crystal & symmetry & functional & E_form [eV atom⁻¹] \\
\hline
Zr3Ti3Ir2 & R32 & DFT-r2SCAN & -0.51 \\